{"formula": "CdBeTe₂", "sg": "I4̄2d, #122", "case": "point defect Cdᵢ", "xc": "r2SCAN+rVV10 with HSE06 band edges", "number of unpaired electrons in the +2 charge state": 0.00, "number of unpaired electrons in the +1 charge state": 1, "number of unpaired electrons in the 0 charge state": 0.00, "number of unpaired electrons in the -2 charge state": 0.00}